Simulation summary

ligand-elimination step CoH* + H* → Co* + H<sub>2</sub>* on Co(0001) by rev-vdW-DF2 (remark: the saddle is only one stage's, and another may be higher; DFT didn't follow the whole path) → Co–H distance in the transition state, breaking bond 1.52 Å, length of the forming H-H bond at the TS 1.53 Å, imaginary frequency of the transition state (magnitude, rigid slab) 399 1/cm, net charge on the adsorbate at the saddle point (Bader partitioning) -0.04 e, ZPE correction to E<sub>a</sub>,fwd -0.04 eV